DFT results

r²SCAN+rVV10 gives ferroelectric orthorhombic (Pca2_1) Hf0.5Zr0.5O2(001) sandwiched between RuAl(110) electrodes under short-circuit conditions (8 cation planes thick, ordered alloy, CsCl-type RuAl strained to fit the film, abrupt single-domain model, polarization counted from cubic fluorite, with 1/2 N added for each outermost cation at its top interface, polarized toward the top interface, planes counted from the interface that the polarization points away from) (remark: not checked against measurements) an out-of-plane polar cation–anion displacement δz in cation plane 2 of 0.27 angstrom, an out-of-plane polar cation–anion displacement δz in cation plane 3 of 0.28 angstrom, an out-of-plane polar cation–anion displacement δz in cation plane 4 of 0.28 angstrom, an out-of-plane polar cation–anion displacement δz in cation plane 5 of 0.28 angstrom, an out-of-plane polar cation–anion displacement δz in cation plane 6 of 0.28 angstrom and an out-of-plane polar cation–anion displacement δz in cation plane 7 of 0.28 angstrom.
r²SCAN+rVV10 gives a shorted capacitor of polar (Pca21) Hf0.5Zr0.5O2 (001) between Mo(110) electrodes (8 cation planes thick, ordered alloy, bcc Mo strained to fit the film, abrupt single-domain model, polarization counted from cubic fluorite, with Al in place of the metal of the electrode's first plane at its top interface, polarized away from the top interface, planes counted from the interface that the polarization points away from) (remark: not checked against measurements; an electrode reconstructed) an out-of-plane polar cation–anion displacement δz in cation plane 2 of 0.28 angstrom, an out-of-plane polar cation–anion displacement δz in cation plane 3 of 0.29 angstrom, an out-of-plane polar cation–anion displacement δz in cation plane 4 of 0.30 angstrom, an out-of-plane polar cation–anion displacement δz in cation plane 5 of 0.30 angstrom, an out-of-plane polar cation–anion displacement δz in cation plane 6 of 0.30 angstrom and an out-of-plane polar cation–anion displacement δz in cation plane 7 of 0.29 angstrom.
r²SCAN+rVV10 gives a Pca2_1 HfO2(001) ferroelectric capacitor with Co-terminated CoSi2(001) electrodes under short-circuit boundary conditions (8 cation planes thick, fluorite-type CoSi2 strained to fit the film, abrupt single-domain model, polarization counted from cubic fluorite, polarized from bottom to top, with one O moved from the film's outermost layer into the electrode at the bottom interface, one per 52 Å², neutral cell, planes counted from the interface that the polarization points away from) (remark: not checked against measurements; the electrode is strained by up to 5.6%) an out-of-plane polar cation–anion displacement δz in cation plane 2 of 0.40 angstrom, an out-of-plane polar cation–anion displacement δz in cation plane 3 of 0.37 angstrom, an out-of-plane polar cation–anion displacement δz in cation plane 4 of 0.37 angstrom, an out-of-plane polar cation–anion displacement δz in cation plane 5 of 0.37 angstrom, an out-of-plane polar cation–anion displacement δz in cation plane 6 of 0.38 angstrom and an out-of-plane polar cation–anion displacement δz in cation plane 7 of 0.40 angstrom.
r²SCAN+rVV10 predicts that the short-circuited Mo(110)/Pca2_1-HfO2(001)/Mo(110) heterostructure (8 cation planes thick, bcc Mo strained to fit the film, abrupt single-domain model, polarization counted from cubic fluorite, with 1 O removed for each outermost cation at its top interface, polarized away from the top interface, planes counted from the interface that the polarization points away from) (remark: not checked against measurements) has an out-of-plane polar cation–anion displacement δz in cation plane 2 of 0.30 angstrom, an out-of-plane polar cation–anion displacement δz in cation plane 3 of 0.31 angstrom, an out-of-plane polar cation–anion displacement δz in cation plane 4 of 0.31 angstrom, an out-of-plane polar cation–anion displacement δz in cation plane 5 of 0.32 angstrom, an out-of-plane polar cation–anion displacement δz in cation plane 6 of 0.32 angstrom and an out-of-plane polar cation–anion displacement δz in cation plane 7 of 0.32 angstrom.
r²SCAN+rVV10 predicts that a slab of Pca2_1 Hf0.5Zr0.5O2(111) in contact on both sides with the (111) surface of short-circuited platinum electrodes (6 cation planes thick, ordered alloy, fcc Pt strained to fit the film, abrupt single-domain model, polarization counted from cubic fluorite, with 1/2 O removed for each outermost cation at its top interface, polarized away from the top interface, planes counted from the interface that the polarization points away from) (remark: not checked against measurements) has an out-of-plane polar cation–anion displacement δz in cation plane 2 of 0.17 angstrom, an out-of-plane polar cation–anion displacement δz in cation plane 3 of 0.17 angstrom, an out-of-plane polar cation–anion displacement δz in cation plane 4 of 0.18 angstrom, an out-of-plane polar cation–anion displacement δz in cation plane 5 of 0.17 angstrom and an out-of-plane polar cation–anion displacement δz in cation plane 6 of 0.24 angstrom.
r²SCAN+rVV10 gives a shorted capacitor of polar (Pca21) HfO2 (001) between Zr-ended ZrB2(0001) electrodes (8 cation planes thick, AlB2-type ZrB2 strained to fit the film, abrupt single-domain model, polarization counted from cubic fluorite, planes counted from the interface that the polarization points away from) (remark: not checked against measurements) an out-of-plane polar cation–anion displacement δz in cation plane 2 of 0.25 angstrom, an out-of-plane polar cation–anion displacement δz in cation plane 3 of 0.26 angstrom, an out-of-plane polar cation–anion displacement δz in cation plane 4 of 0.27 angstrom, an out-of-plane polar cation–anion displacement δz in cation plane 5 of 0.27 angstrom, an out-of-plane polar cation–anion displacement δz in cation plane 6 of 0.26 angstrom and an out-of-plane polar cation–anion displacement δz in cation plane 7 of 0.18 angstrom.
r²SCAN+rVV10 gives a shorted capacitor of polar (Pca21) Hf0.5Zr0.5O2 (001) between Ta-ended TaN(111) electrodes (8 cation planes thick, ordered alloy, rock-salt TaN strained to fit the film, abrupt single-domain model, polarization counted from cubic fluorite, with 1/2 O removed and 1/2 F added for each outermost cation at its top interface, polarized toward the top interface, planes counted from the interface that the polarization points away from) (remark: not checked against measurements; an electrode reconstructed) an out-of-plane polar cation–anion displacement δz in cation plane 2 of 0.31 angstrom, an out-of-plane polar cation–anion displacement δz in cation plane 3 of 0.32 angstrom, an out-of-plane polar cation–anion displacement δz in cation plane 4 of 0.32 angstrom, an out-of-plane polar cation–anion displacement δz in cation plane 5 of 0.32 angstrom, an out-of-plane polar cation–anion displacement δz in cation plane 6 of 0.33 angstrom and an out-of-plane polar cation–anion displacement δz in cation plane 7 of 0.32 angstrom.
r²SCAN+rVV10 predicts that a shorted capacitor of polar (Pca21) Hf0.5Zr0.5O2 (001) between W(110) electrodes (8 cation planes thick, ordered alloy, bcc W strained to fit the film, single domain, polarization counted from cubic fluorite, with Sn in place of all the outermost cations at its top interface, polarized toward the top interface, planes counted from the interface that the polarization points away from) (remark: not checked against measurements; an interface reacted) has an out-of-plane polar cation–anion displacement δz in cation plane 2 of 0.31 angstrom, an out-of-plane polar cation–anion displacement δz in cation plane 3 of 0.33 angstrom, an out-of-plane polar cation–anion displacement δz in cation plane 4 of 0.33 angstrom, an out-of-plane polar cation–anion displacement δz in cation plane 5 of 0.34 angstrom, an out-of-plane polar cation–anion displacement δz in cation plane 6 of 0.34 angstrom and an out-of-plane polar cation–anion displacement δz in cation plane 7 of 0.35 angstrom.